Computed values

## vacuum-separated ZrO2 (110) slab containing 16 cation layers and constructed from the monoclinic structure (space group P21/c), bare
PBEsol on r2SCAN+rVV10 geometries results
remark: not checked against measurements
surface energy (mean of both faces): 1.37 J/m2
energy relative to the bulk monoclinic (P21/c) phase: 206.5 meV per cation
magnitude of the difference between its faces' vacuum levels: 0.00 eV

## slab model of the orthorhombic Pca21 HfO2 (111) surface (free-standing, 4 cation layers), polar axis c, with 1 × (OH⁻ added on the positive face and H⁺ added on the negative face) per 45 Å² cell
r2SCAN on r2SCAN+rVV10 geometries results
remark: not checked against measurements
surface energy (mean of both faces, relative to the crystal and free H2O at 0 K): 1.06 J/m2
energy relative to the bulk monoclinic (P21/c) phase and free H2O at 0 K: 433.0 meV per cation
energy of the crystal that it was cut from relative to the bulk monoclinic (P21/c) phase: 61.7 meV per cation
energy change from the bare film (per pair of charges put on the faces, taking up H2O, negative if favorable): -2.274 eV

## slab model of the orthorhombic Pca21 Hf0.5Zr0.5O2 (111) surface (free-standing, 4 cation layers), polar axis c, Hf and Zr in alternate planes, with 1 × (F⁻ added on the positive face and O replaced by F on the negative face) per 45 Å² cell
r2SCAN+rVV10 results
remark: not checked against measurements
surface energy (mean of both faces, relative to the crystal and free HF and H2O at 0 K): 1.05 J/m2
energy relative to the bulk monoclinic (P21/c) phase and free HF and H2O at 0 K: 412.0 meV per cation
energy of the crystal that it was cut from relative to the bulk monoclinic (P21/c) phase: 38.7 meV per cation
energy change from the bare film (per pair of charges put on the faces, taking up HF and giving off H2O, negative if favorable): -3.262 eV
vacuum level at the polarization's positive face minus that at its negative face: 0.38 eV
change in ionisation energy from the bare film (from the bulk band edge, mean of both faces): 0.14 eV